Relaxed structures from a DFT study of Sc on Nb's site at the 1/2⟨111⟩ 71° mixed dislocation in Nb (Im-3m)

They can include metastable forms and reference structures, such as a clean host or a free molecule. Learned potentials proposed many of the starting structures, and made any amorphous part.

The defect in the dipole's cell (Nb413Sc), relaxed in PBEsol with the first 225 atoms held:
414
Lattice="30.7444 0 -0.4724 1.2565 27.8429 0.4441 0 0 8.5031" pbc="T T T"
Nb 26.394 3.085 -0.128
Nb 18.149 3.307 -0.14
Nb 22.319 5.407 -0.131
Nb 30.457 5.461 -0.126
Nb 26.357 7.661 -0.135
Nb 18.396 7.866 -0.108
Nb 14.752 10.514 -0.018
Nb 10.872 8.431 0.123
Nb 10.966 13.136 0.099
Nb 14.827 15.341 0.065
Nb 7.105 10.689 0.186
Nb 3.557 7.941 0.307
Nb 3.998 3.44 0.402
Nb 8.165 5.905 0.442
Nb 8.289 1.437 0.559
Nb 16.674 1.158 0.729
Nb 12.51 3.631 0.707
Nb 20.915 3.177 0.809
Nb 29.146 3.159 0.826
Nb 25.023 5.361 0.81
Nb 16.885 5.607 0.83
Nb 29.027 7.71 0.813
Nb 21.031 7.76 0.818
Nb 17.26 10.335 0.872
Nb 13.279 8.176 0.956
Nb 13.538 13.018 1
Nb 9.66 15.501 1.049
Nb 13.57 17.788 1.04
Nb 9.613 20.188 1.047
Nb 13.65 22.444 1.043
Nb 9.574 24.763 1.041
Nb 5.377 26.858 0.972
Nb 9.675 10.825 1.059
Nb 13.706 26.983 1.07
Nb 6.088 8.137 1.176
Nb 2.453 5.571 1.292
Nb 2.664 1.147 1.396
Nb 6.842 3.615 1.421
Nb 11.069 1.441 1.576
Nb 19.48 0.996 1.702
Nb 15.344 3.463 1.724
Nb 11.181 5.919 1.677
Nb 23.657 3.092 1.754
Nb 27.733 5.382 1.756
Nb 19.61 5.498 1.765
Nb 23.688 7.681 1.753
Nb 15.797 7.991 1.822
Nb 19.812 10.186 1.781
Nb 12.248 10.722 1.935
Nb 16.075 12.85 1.887
Nb 8.502 8.416 1.996
Nb 8.373 13.119 2.012
Nb 12.254 15.465 1.982
Nb 16.162 17.668 1.966
Nb 8.328 17.838 1.99
Nb 12.283 20.17 1.993
Nb 16.358 22.355 1.983
Nb 8.236 22.465 1.99
Nb 12.312 24.758 1.993
Nb 16.486 26.857 2.045
Nb 8.168 26.983 1.956
Nb 4.601 10.456 2.142
Nb 0.938 7.81 2.226
Nb 1.182 3.284 2.259
Nb 5.244 5.707 2.257
Nb 5.489 1.309 2.388
Nb 9.678 3.696 2.482
Nb 13.861 1.32 2.578
Nb 26.394 3.085 2.706
Nb 18.149 3.307 2.694
Nb 22.319 5.407 2.704
Nb 30.457 5.461 2.708
Nb 14.103 5.736 2.703
Nb 26.357 7.661 2.7
Nb 18.396 7.866 2.727
Nb 14.752 10.515 2.816
Nb 10.966 13.136 2.933
Nb 14.827 15.341 2.9
Nb 10.952 17.855 2.938
Nb 14.94 20.092 2.929
Nb 10.946 22.489 2.937
Nb 6.821 24.687 2.921
Nb 15.053 24.675 2.938
Nb 10.939 27.037 2.932
Nb 10.872 8.432 2.958
Nb 7.105 10.689 3.02
Nb 3.557 7.941 3.141
Nb 3.998 3.44 3.236
Nb 8.165 5.905 3.276
Nb 8.289 1.437 3.393
Nb 12.509 3.631 3.541
Nb 16.674 1.158 3.563
Nb 20.915 3.177 3.643
Nb 25.023 5.361 3.644
Nb 29.027 7.71 3.647
Nb 29.146 3.159 3.66
Nb 16.885 5.607 3.665
Nb 21.031 7.76 3.652
Nb 17.26 10.335 3.706
Nb 13.28 8.177 3.79
Nb 13.538 13.018 3.834
Nb 5.377 26.858 3.806
Nb 9.676 10.825 3.894
Nb 9.66 15.501 3.884
Nb 13.57 17.788 3.875
Nb 9.613 20.188 3.881
Nb 13.65 22.444 3.878
Nb 9.574 24.763 3.875
Nb 13.706 26.983 3.904
Nb 6.088 8.137 4.011
Nb 2.453 5.571 4.126
Nb 2.664 1.147 4.23
Nb 6.842 3.615 4.256
Nb 11.069 1.441 4.411
Nb 19.48 0.996 4.537
Nb 11.181 5.919 4.512
Nb 23.656 3.092 4.588
Nb 15.344 3.463 4.558
Nb 27.733 5.382 4.591
Nb 19.61 5.498 4.599
Nb 23.688 7.681 4.587
Nb 19.812 10.186 4.616
Nb 15.797 7.991 4.657
Nb 16.075 12.85 4.722
Nb 8.502 8.416 4.83
Nb 12.248 10.722 4.769
Nb 8.373 13.119 4.846
Nb 12.254 15.465 4.816
Nb 16.162 17.668 4.8
Nb 8.328 17.838 4.824
Nb 12.283 20.17 4.828
Nb 16.358 22.355 4.817
Nb 8.236 22.465 4.825
Nb 12.312 24.758 4.828
Nb 8.168 26.983 4.79
Nb 16.486 26.857 4.879
Nb 4.601 10.456 4.977
Nb 1.182 3.284 5.094
Nb 5.244 5.707 5.091
Nb 0.938 7.81 5.06
Nb 5.489 1.309 5.222
Nb 9.678 3.696 5.316
Nb 13.861 1.319 5.412
Nb 26.393 3.085 5.54
Nb 18.149 3.307 5.528
Nb 22.319 5.407 5.538
Nb 30.457 5.461 5.543
Nb 14.103 5.736 5.537
Nb 26.357 7.661 5.534
Nb 18.396 7.866 5.561
Nb 14.752 10.514 5.65
Nb 14.827 15.341 5.734
Nb 10.872 8.432 5.792
Nb 10.966 13.136 5.768
Nb 10.952 17.856 5.772
Nb 14.94 20.092 5.763
Nb 10.947 22.489 5.772
Nb 6.821 24.687 5.755
Nb 15.053 24.675 5.772
Nb 10.939 27.037 5.767
Nb 7.105 10.689 5.855
Nb 3.557 7.941 5.976
Nb 3.998 3.44 6.071
Nb 8.165 5.905 6.11
Nb 8.289 1.437 6.228
Nb 16.674 1.158 6.397
Nb 12.51 3.63 6.376
Nb 20.914 3.177 6.478
Nb 29.146 3.159 6.495
Nb 25.023 5.361 6.478
Nb 16.885 5.607 6.499
Nb 29.027 7.71 6.481
Nb 21.031 7.76 6.487
Nb 17.26 10.335 6.54
Nb 13.28 8.177 6.625
Nb 5.377 26.858 6.64
Nb 9.676 10.825 6.728
Nb 13.538 13.018 6.668
Nb 9.66 15.502 6.718
Nb 13.57 17.788 6.709
Nb 9.613 20.188 6.715
Nb 13.65 22.444 6.712
Nb 9.574 24.763 6.71
Nb 13.706 26.983 6.739
Nb 6.088 8.137 6.845
Nb 2.453 5.571 6.96
Nb 2.664 1.147 7.064
Nb 6.842 3.615 7.09
Nb 11.069 1.441 7.245
Nb 11.181 5.919 7.346
Nb 19.48 0.996 7.371
Nb 23.656 3.092 7.422
Nb 15.344 3.463 7.393
Nb 27.733 5.382 7.425
Nb 19.61 5.498 7.433
Nb 23.687 7.681 7.422
Nb 19.812 10.186 7.45
Nb 15.797 7.991 7.491
Nb 12.248 10.722 7.603
Nb 16.075 12.85 7.556
Nb 16.162 17.668 7.634
Nb 8.168 26.983 7.624
Nb 8.502 8.416 7.665
Nb 8.373 13.119 7.68
Nb 12.254 15.465 7.651
Nb 8.328 17.838 7.658
Nb 12.283 20.17 7.662
Nb 16.358 22.355 7.652
Nb 8.236 22.465 7.659
Nb 12.312 24.758 7.662
Nb 16.486 26.857 7.713
Nb 4.601 10.456 7.811
Nb 1.182 3.284 7.928
Nb 5.244 5.707 7.926
Nb 0.938 7.81 7.894
Nb 5.489 1.31 8.056
Nb 13.861 1.32 8.246
Nb 9.678 3.696 8.15
Nb 14.103 5.736 8.371
Nb 10.952 17.855 8.606
Nb 14.94 20.092 8.598
Nb 10.947 22.489 8.606
Nb 6.821 24.687 8.589
Nb 15.053 24.675 8.607
Nb 10.939 27.037 8.601
Nb 22.26 0.869 -0.158
Nb 30.167 14.877 -0.202
Nb 30.59 0.988 -0.059
Nb 22.403 10.062 -0.128
Nb 30.255 10.106 -0.138
Nb 26.315 12.343 -0.137
Nb 18.601 12.675 -0.057
Nb 22.435 14.833 -0.09
Nb 18.715 17.52 0.042
Nb 19.08 22.246 0.084
Nb 3.263 12.767 0.234
Nb 23.454 24.219 0.204
Nb 19.291 26.696 0.184
Nb 27.676 26.415 0.35
Nb 27.821 21.96 0.476
Nb 28.867 17.161 0.735
Nb 25.026 0.814 0.814
Nb 25.02 9.993 0.809
Nb 28.905 12.414 0.796
Nb 21.148 12.512 0.847
Nb 25.004 14.701 0.818
Nb 25.107 19.406 0.773
Nb 21.224 17.338 0.93
Nb 17.373 15.181 0.969
Nb 5.719 17.737 1.05
Nb 17.574 19.986 1.021
Nb 21.857 22.118 1.045
Nb 5.511 22.383 1.038
Nb 1.23 24.407 0.982
Nb 5.803 12.966 1.115
Nb 1.684 19.895 1.081
Nb 17.817 24.545 1.054
Nb 1.966 15.067 1.152
Nb 22.104 26.533 1.167
Nb 2.082 10.259 1.252
Nb 26.29 24.155 1.262
Nb 30.479 26.538 1.359
Nb 30.731 22.145 1.493
Nb 31.373 17.378 1.607
Nb 27.602 14.731 1.735
Nb 27.798 0.865 1.792
Nb 27.645 10.009 1.758
Nb 23.72 12.384 1.765
Nb 23.734 17.121 1.804
Nb 27.474 19.446 1.79
Nb 19.899 15.004 1.859
Nb 20.175 19.862 1.928
Nb 4.503 15.267 2.041
Nb 4.284 20.032 1.992
Nb 20.621 24.388 2.024
Nb 4.043 24.561 1.959
Nb 24.784 21.932 2.065
Nb 0.727 12.572 2.18
Nb 24.895 26.41 2.168
Nb 29.131 24.244 2.325
Nb 30.171 14.873 2.635
Nb 29.893 19.704 2.583
Nb 22.259 0.869 2.675
Nb 22.403 10.063 2.706
Nb 30.255 10.107 2.697
Nb 26.316 12.344 2.699
Nb 22.434 14.832 2.747
Nb 26.303 17.02 2.692
Nb 30.591 0.99 2.774
Nb 18.601 12.675 2.777
Nb 22.695 19.675 2.785
Nb 2.559 26.699 2.825
Nb 18.716 17.521 2.878
Nb 6.946 20.136 2.934
Nb 19.082 22.243 2.92
Nb 2.774 22.276 2.928
Nb 7.068 15.429 2.952
Nb 3.148 17.577 2.971
Nb 23.457 24.221 3.036
Nb 19.291 26.696 3.018
Nb 3.264 12.766 3.069
Nb 27.676 26.419 3.188
Nb 27.826 21.968 3.285
Nb 25.025 0.816 3.648
Nb 25.02 9.993 3.643
Nb 28.904 12.416 3.629
Nb 25.01 14.709 3.65
Nb 28.863 17.166 3.566
Nb 25.092 19.405 3.605
Nb 21.147 12.51 3.681
Nb 17.373 15.18 3.804
Nb 21.225 17.335 3.761
Nb 1.229 24.405 3.816
Nb 5.803 12.966 3.949
Nb 5.719 17.738 3.883
Nb 1.675 19.897 3.917
Nb 17.57 19.987 3.852
Nb 21.87 22.118 3.883
Nb 5.512 22.382 3.87
Nb 17.818 24.545 3.888
Nb 1.965 15.071 3.985
Nb 22.104 26.533 4.002
Nb 2.082 10.258 4.087
Nb 26.286 24.164 4.095
Nb 30.479 26.54 4.197
Nb 30.732 22.138 4.326
Nb 31.368 17.384 4.445
Nb 27.798 0.866 4.626
Nb 27.645 10.01 4.59
Nb 23.72 12.384 4.598
Nb 27.606 14.731 4.575
Nb 23.727 17.119 4.644
Nb 27.451 19.475 4.57
Nb 19.899 15.004 4.693
Nb 20.181 19.86 4.761
Nb 4.29 20.034 4.826
Nb 4.042 24.563 4.793
Nb 4.502 15.268 4.876
Nb 24.81 21.93 4.905
Nb 20.622 24.389 4.857
Nb 0.726 12.574 5.015
Nb 24.892 26.416 5.002
Nb 29.132 24.246 5.158
Nb 29.892 19.711 5.411
Nb 22.259 0.868 5.511
Nb 22.403 10.063 5.54
Nb 30.255 10.106 5.531
Nb 26.314 12.344 5.533
Nb 30.172 14.871 5.465
Nb 26.296 17.029 5.515
Nb 30.59 0.989 5.609
Nb 18.601 12.674 5.612
Nb 22.435 14.829 5.58
Nb 22.691 19.672 5.629
Nb 18.717 17.52 5.71
Nb 2.556 26.699 5.658
Nb 7.069 15.429 5.787
Nb 3.149 17.58 5.802
Nb 6.944 20.136 5.768
Nb 19.085 22.244 5.751
Nb 2.774 22.275 5.762
Nb 3.262 12.768 5.903
Nb 23.456 24.223 5.871
Nb 19.292 26.696 5.852
Nb 27.674 26.422 6.024
Nb 27.8 22.002 6.082
Nb 28.872 17.156 6.388
Nb 25.063 19.409 6.426
Nb 25.026 0.815 6.484
Nb 25.02 9.992 6.477
Nb 28.904 12.416 6.465
Nb 21.147 12.511 6.515
Nb 25.009 14.711 6.483
Nb 17.373 15.181 6.638
Nb 21.222 17.334 6.601
Nb 5.719 17.736 6.718
Nb 1.676 19.899 6.747
Nb 17.579 19.986 6.686
Nb 21.859 22.122 6.717
Nb 5.512 22.385 6.706
Nb 1.227 24.404 6.654
Nb 17.817 24.546 6.722
Nb 5.802 12.967 6.783
Nb 1.966 15.072 6.823
Nb 22.104 26.533 6.837
Nb 2.081 10.259 6.921
Nb 26.285 24.158 6.926
Nb 30.478 26.538 7.031
Nb 30.714 22.124 7.165
Nb 31.369 17.383 7.275
Nb 27.644 10.008 7.426
Nb 23.719 12.381 7.432
Nb 27.601 14.728 7.406
Sc 27.474 19.49 7.427
Nb 27.799 0.866 7.462
Nb 19.898 15.004 7.528
Nb 23.734 17.124 7.476
Nb 20.174 19.863 7.599
Nb 4.044 24.564 7.627
Nb 4.503 15.267 7.709
Nb 4.291 20.035 7.656
Nb 24.776 21.933 7.737
Nb 20.62 24.392 7.692
Nb 0.726 12.572 7.849
Nb 24.896 26.41 7.837
Nb 29.126 24.231 7.995
Nb 29.953 19.698 8.295
Nb 26.299 17 8.369
Nb 22.698 19.676 8.464
Nb 2.558 26.699 8.492
Nb 7.068 15.429 8.621
Nb 3.149 17.575 8.634
Nb 6.943 20.135 8.604
Nb 2.773 22.281 8.59

The defect in the dipole's cell (Nb413Sc), relaxed in PBEsol with the first 231 atoms held:
414
Lattice="30.7444 0 -0.4724 1.2565 27.8429 0.4441 0 0 8.5031" pbc="T T T"
Nb 22.261 0.869 -0.158
Nb 30.172 14.878 -0.201
Nb 30.589 0.987 -0.059
Nb 26.394 3.085 -0.128
Nb 18.149 3.307 -0.14
Nb 22.319 5.407 -0.131
Nb 30.457 5.461 -0.126
Nb 26.357 7.661 -0.135
Nb 18.396 7.866 -0.108
Nb 22.403 10.064 -0.128
Nb 30.254 10.107 -0.138
Nb 26.313 12.347 -0.138
Nb 18.601 12.674 -0.056
Nb 22.437 14.836 -0.087
Nb 10.872 8.431 0.123
Nb 23.456 24.223 0.204
Nb 19.292 26.697 0.184
Nb 3.557 7.941 0.307
Nb 3.998 3.44 0.402
Nb 8.165 5.905 0.442
Nb 27.678 26.411 0.353
Nb 27.799 21.94 0.467
Nb 16.674 1.158 0.729
Nb 12.51 3.631 0.707
Nb 28.869 17.155 0.727
Nb 25.028 0.812 0.815
Nb 20.915 3.177 0.809
Nb 29.146 3.159 0.826
Nb 25.023 5.361 0.81
Nb 16.885 5.607 0.83
Nb 29.027 7.71 0.813
Nb 21.031 7.76 0.818
Nb 25.02 9.994 0.808
Nb 28.905 12.417 0.795
Nb 21.147 12.513 0.847
Nb 25.007 14.714 0.813
Nb 25.105 19.421 0.789
Nb 17.26 10.335 0.872
Nb 21.224 17.34 0.932
Nb 13.279 8.176 0.956
Nb 21.863 22.118 1.044
Nb 6.088 8.137 1.176
Nb 22.105 26.534 1.169
Nb 2.453 5.571 1.292
Nb 2.082 10.26 1.252
Nb 26.288 24.153 1.263
Nb 6.842 3.615 1.421
Nb 30.477 26.536 1.359
Nb 19.48 0.996 1.702
Nb 15.344 3.463 1.724
Nb 11.181 5.919 1.677
Nb 27.601 14.728 1.735
Nb 27.798 0.863 1.791
Nb 23.657 3.092 1.754
Nb 27.733 5.382 1.756
Nb 19.61 5.498 1.765
Nb 23.688 7.681 1.753
Nb 15.797 7.991 1.822
Nb 27.645 10.01 1.756
Nb 19.812 10.186 1.781
Nb 23.72 12.387 1.764
Nb 23.726 17.131 1.813
Nb 27.474 19.428 1.751
Nb 19.9 15.005 1.861
Nb 8.502 8.416 1.996
Nb 20.622 24.391 2.023
Nb 24.782 21.933 2.066
Nb 0.938 7.81 2.226
Nb 0.727 12.575 2.179
Nb 24.898 26.41 2.17
Nb 1.182 3.284 2.259
Nb 5.244 5.707 2.257
Nb 29.123 24.231 2.323
Nb 9.678 3.696 2.482
Nb 30.171 14.878 2.633
Nb 22.261 0.869 2.677
Nb 26.394 3.085 2.706
Nb 18.149 3.307 2.694
Nb 22.319 5.407 2.704
Nb 30.457 5.461 2.708
Nb 14.103 5.736 2.703
Nb 26.357 7.661 2.7
Nb 18.396 7.866 2.727
Nb 22.403 10.064 2.706
Nb 30.254 10.107 2.697
Nb 26.313 12.347 2.697
Nb 22.437 14.836 2.748
Nb 26.298 17.023 2.688
Nb 30.589 0.987 2.775
Nb 18.601 12.674 2.778
Nb 22.696 19.679 2.793
Nb 10.872 8.432 2.958
Nb 23.456 24.222 3.039
Nb 19.292 26.697 3.019
Nb 3.557 7.941 3.141
Nb 3.998 3.44 3.236
Nb 27.678 26.411 3.187
Nb 8.165 5.905 3.276
Nb 27.799 21.941 3.302
Nb 12.509 3.631 3.541
Nb 25.028 0.812 3.649
Nb 16.674 1.158 3.563
Nb 20.915 3.177 3.643
Nb 25.023 5.361 3.644
Nb 29.027 7.71 3.647
Nb 25.02 9.994 3.643
Nb 28.905 12.417 3.629
Nb 25.007 14.714 3.648
Nb 28.869 17.155 3.561
Nb 25.105 19.421 3.623
Nb 29.146 3.159 3.66
Nb 16.885 5.607 3.665
Nb 21.031 7.76 3.652
Nb 17.26 10.335 3.706
Nb 21.147 12.513 3.681
Nb 13.28 8.177 3.79
Nb 21.224 17.34 3.766
Nb 21.863 22.118 3.878
Nb 6.088 8.137 4.011
Nb 22.105 26.534 4.003
Nb 2.453 5.571 4.126
Nb 2.081 10.26 4.086
Nb 26.288 24.153 4.098
Nb 30.477 26.536 4.193
Nb 6.842 3.615 4.256
Nb 19.48 0.996 4.537
Nb 11.181 5.919 4.512
Nb 27.798 0.863 4.625
Nb 23.656 3.092 4.588
Nb 15.344 3.463 4.558
Nb 27.733 5.382 4.591
Nb 19.61 5.498 4.599
Nb 23.688 7.681 4.587
Nb 27.644 10.01 4.591
Nb 19.812 10.186 4.616
Nb 23.72 12.387 4.599
Nb 27.601 14.728 4.57
Nb 23.726 17.131 4.647
Nb 27.474 19.429 4.585
Nb 15.797 7.991 4.657
Nb 19.9 15.005 4.695
Nb 8.502 8.416 4.83
Nb 24.783 21.933 4.901
Nb 20.622 24.391 4.857
Nb 0.727 12.575 5.013
Nb 24.898 26.41 5.004
Nb 1.182 3.284 5.094
Nb 5.244 5.707 5.091
Nb 0.938 7.81 5.06
Nb 29.124 24.231 5.158
Nb 9.678 3.696 5.316
Nb 22.261 0.869 5.511
Nb 26.393 3.085 5.54
Nb 18.149 3.307 5.528
Nb 22.319 5.407 5.538
Nb 30.457 5.461 5.543
Nb 14.103 5.736 5.537
Nb 26.357 7.661 5.534
Nb 22.403 10.064 5.54
Nb 30.254 10.107 5.531
Nb 26.313 12.347 5.531
Nb 30.171 14.878 5.467
Nb 26.298 17.023 5.523
Nb 30.589 0.987 5.609
Nb 18.396 7.866 5.561
Nb 18.601 12.674 5.613
Nb 22.437 14.836 5.582
Nb 22.696 19.679 5.628
Nb 10.872 8.432 5.792
Nb 23.456 24.222 5.873
Nb 19.292 26.697 5.853
Nb 3.557 7.941 5.976
Nb 27.678 26.411 6.021
Nb 3.998 3.44 6.071
Nb 8.165 5.905 6.11
Nb 27.799 21.941 6.136
Nb 16.674 1.158 6.397
Nb 12.51 3.63 6.376
Nb 28.869 17.155 6.396
Nb 25.028 0.812 6.483
Nb 20.914 3.177 6.478
Nb 29.146 3.159 6.495
Nb 25.023 5.361 6.478
Nb 16.885 5.607 6.499
Nb 29.027 7.71 6.481
Nb 21.031 7.76 6.487
Nb 25.02 9.994 6.477
Nb 17.26 10.335 6.54
Nb 28.905 12.417 6.463
Nb 21.147 12.513 6.516
Nb 25.007 14.714 6.482
Nb 25.105 19.422 6.458
Nb 13.28 8.177 6.625
Nb 21.224 17.34 6.6
Nb 21.863 22.118 6.712
Nb 6.088 8.137 6.845
Nb 22.105 26.534 6.838
Nb 2.082 10.26 6.921
Nb 26.288 24.153 6.932
Nb 2.453 5.571 6.96
Nb 30.477 26.536 7.027
Nb 6.842 3.615 7.09
Nb 11.181 5.919 7.346
Nb 19.48 0.996 7.371
Nb 23.656 3.092 7.422
Nb 15.344 3.463 7.393
Nb 27.733 5.382 7.425
Nb 19.61 5.498 7.433
Nb 23.687 7.681 7.422
Nb 27.644 10.01 7.425
Nb 19.812 10.186 7.45
Nb 23.72 12.387 7.433
Nb 27.601 14.728 7.404
Nb 27.474 19.429 7.42
Nb 27.798 0.863 7.459
Nb 15.797 7.991 7.491
Nb 19.9 15.005 7.529
Nb 23.726 17.131 7.482
Nb 8.502 8.416 7.665
Nb 24.782 21.933 7.735
Nb 20.622 24.391 7.691
Nb 0.727 12.575 7.847
Nb 24.898 26.41 7.838
Nb 1.182 3.284 7.928
Nb 5.244 5.707 7.926
Nb 0.938 7.81 7.894
Nb 29.124 24.231 7.992
Nb 9.678 3.696 8.15
Nb 14.103 5.736 8.371
Nb 26.298 17.023 8.357
Nb 22.696 19.679 8.462
Nb 14.752 10.513 -0.018
Nb 18.716 17.518 0.04
Nb 10.965 13.134 0.098
Nb 14.83 15.338 0.064
Nb 19.085 22.245 0.081
Nb 7.104 10.688 0.186
Nb 3.263 12.767 0.233
Nb 8.289 1.44 0.558
Nb 13.538 13.017 1
Nb 17.376 15.178 0.968
Nb 13.573 17.786 1.044
Nb 17.576 19.984 1.02
Nb 9.612 20.191 0.992
Nb 5.508 22.388 1.041
Nb 13.658 22.442 1.047
Nb 1.221 24.405 0.98
Nb 9.57 24.769 1.044
Nb 5.376 26.858 0.969
Nb 9.675 10.823 1.058
Nb 5.803 12.966 1.114
Nb 9.657 15.498 1.054
Nb 5.716 17.731 1.052
Nb 1.671 19.902 1.08
Nb 17.821 24.547 1.052
Nb 13.707 26.983 1.073
Nb 1.965 15.073 1.15
Nb 2.662 1.148 1.395
Nb 30.722 22.138 1.489
Nb 11.07 1.441 1.577
Nb 31.371 17.388 1.604
Nb 12.248 10.721 1.934
Nb 16.075 12.848 1.887
Nb 20.178 19.862 1.925
Nb 8.372 13.112 2.012
Nb 4.498 15.262 2.04
Nb 12.258 15.452 1.975
Nb 16.167 17.662 1.964
Nb 8.329 17.845 1.998
Nb 4.274 20.031 1.987
Nb 12.279 20.17 2.003
Nb 16.368 22.356 1.981
Nb 8.238 22.463 1.998
Nb 4.033 24.565 1.956
Nb 12.322 24.77 1.988
Nb 16.488 26.859 2.045
Nb 8.167 26.991 1.953
Nb 4.601 10.454 2.142
Nb 5.487 1.312 2.386
Nb 13.862 1.319 2.577
Nb 29.885 19.707 2.57
Nb 14.752 10.513 2.816
Nb 2.556 26.699 2.822
Nb 10.965 13.131 2.935
Nb 14.833 15.337 2.901
Nb 18.717 17.518 2.875
Nb 10.984 17.805 2.927
Nb 6.876 20.143 2.914
Nb 14.944 20.09 2.928
Nb 19.086 22.246 2.916
Nb 2.765 22.277 2.929
Nb 10.982 22.553 2.913
Nb 6.817 24.691 2.917
Nb 15.061 24.676 2.941
Nb 10.938 27.045 2.935
Nb 7.105 10.687 3.02
Nb 7.068 15.426 2.953
Nb 3.145 17.577 2.97
Nb 3.262 12.766 3.068
Nb 8.289 1.441 3.393
Nb 13.539 13.013 3.835
Nb 17.376 15.176 3.803
Nb 1.22 24.405 3.816
Nb 5.374 26.862 3.801
Nb 9.676 10.822 3.894
Nb 5.801 12.962 3.947
Nb 9.659 15.492 3.885
Nb 5.712 17.73 3.885
Nb 13.575 17.78 3.874
Nb 1.667 19.902 3.916
Nb 17.581 19.985 3.851
Sc 9.612 20.196 3.882
Nb 5.5 22.388 3.871
Nb 13.662 22.449 3.879
Nb 17.822 24.548 3.888
Nb 9.574 24.774 3.875
Nb 13.709 26.988 3.91
Nb 1.963 15.071 3.986
Nb 2.664 1.146 4.231
Nb 30.72 22.138 4.324
Nb 11.071 1.443 4.412
Nb 31.371 17.388 4.439
Nb 16.076 12.847 4.722
Nb 12.249 10.72 4.769
Nb 8.374 13.113 4.845
Nb 12.253 15.461 4.815
Nb 16.165 17.661 4.797
Nb 8.296 17.785 4.838
Nb 20.177 19.862 4.761
Nb 4.285 20.033 4.829
Nb 12.35 20.177 4.848
Nb 16.365 22.358 4.814
Nb 8.201 22.528 4.849
Nb 4.034 24.561 4.791
Nb 12.316 24.762 4.831
Nb 8.17 26.991 4.787
Nb 4.495 15.265 4.873
Nb 16.487 26.86 4.88
Nb 4.601 10.454 4.977
Nb 5.487 1.31 5.222
Nb 13.863 1.322 5.413
Nb 29.884 19.707 5.406
Nb 14.752 10.513 5.651
Nb 14.831 15.334 5.735
Nb 18.717 17.518 5.71
Nb 2.555 26.699 5.656
Nb 10.967 13.129 5.768
Nb 7.062 15.416 5.794
Nb 3.142 17.578 5.803
Nb 10.95 17.862 5.765
Nb 6.948 20.136 5.759
Nb 14.954 20.088 5.77
Nb 19.084 22.246 5.751
Nb 2.762 22.274 5.762
Nb 10.945 22.487 5.764
Nb 6.812 24.697 5.759
Nb 15.061 24.679 5.775
Nb 10.941 27.045 5.768
Nb 7.105 10.688 5.854
Nb 3.263 12.768 5.903
Nb 8.289 1.439 6.228
Nb 17.374 15.178 6.638
Nb 5.376 26.857 6.637
Nb 9.676 10.823 6.73
Nb 13.537 13.017 6.669
Nb 9.662 15.498 6.715
Nb 5.713 17.737 6.716
Nb 13.572 17.781 6.707
Nb 1.67 19.902 6.747
Nb 17.575 19.985 6.687
Nb 5.504 22.383 6.703
Nb 13.653 22.448 6.709
Nb 1.221 24.404 6.651
Nb 17.821 24.547 6.723
Nb 9.579 24.769 6.706
Nb 13.706 26.984 6.74
Nb 5.803 12.965 6.782
Nb 1.963 15.072 6.82
Nb 9.614 20.189 6.771
Nb 2.662 1.149 7.065
Nb 11.071 1.442 7.247
Nb 30.722 22.138 7.158
Nb 31.371 17.388 7.275
Nb 12.249 10.721 7.604
Nb 16.076 12.847 7.556
Nb 12.255 15.461 7.649
Nb 16.162 17.663 7.636
Nb 20.177 19.862 7.595
Nb 4.037 24.559 7.629
Nb 8.169 26.986 7.626
Nb 8.374 13.117 7.683
Nb 4.499 15.266 7.71
Nb 8.324 17.832 7.664
Nb 4.285 20.033 7.659
Nb 12.29 20.169 7.668
Nb 16.361 22.356 7.654
Nb 8.231 22.471 7.664
Nb 12.315 24.762 7.661
Nb 16.487 26.859 7.715
Nb 4.601 10.454 7.811
Nb 5.486 1.31 8.054
Nb 13.864 1.321 8.246
Nb 29.884 19.707 8.24
Nb 2.556 26.698 8.49
Nb 7.067 15.425 8.624
Nb 3.147 17.579 8.633
Nb 10.955 17.85 8.602
Nb 6.936 20.136 8.597
Nb 14.943 20.089 8.6
Nb 2.769 22.274 8.593
Nb 10.951 22.496 8.6
Nb 6.818 24.69 8.59
Nb 15.057 24.673 8.605
Nb 10.938 27.04 8.599
